tetragonal perovskite PbTiO3, under biaxial strain of -1% in the (001) plane by DFT (r2SCAN) -> lowest Γ-point phonon frequency excluding acoustic modes (imaginary reported as negative) 100.7 cm^-1, relative permittivity εr (electronic contribution, averaged over directions) 5.847, directionally averaged long-wavelength refractive index 2.418, birefringence n∥ − n⊥ relative to the optic axis -0.052; vs expt.: unstrained PbTiO3 (P4mm): electronic permittivity 7 (300 K); unstrained PbTiO3 (tetragonal, P4mm): refractive index 2.75 (at 589 nm)